At the r2SCAN+rVV10 level, Sr$_2$SiSe$_4$ [P2$_1$/m] shows a shortest Si–Se bond length of 2.26 Å and a shortest Sr–Se bond length of 3.08 Å.
According to r2SCAN meta-GGA, Ni2IrZn [Cm] has an electric field gradient V$_{zz}$ at Zn of -3.08 ×10²¹ V/m², a (V$_{xx}$ − V$_{yy}$)/V$_{zz}$ at the Zn site of 0.93, a Zn quadrupolar coupling magnitude of 9.10 MHz and a highest-frequency Zn NQR line of 2.43 MHz.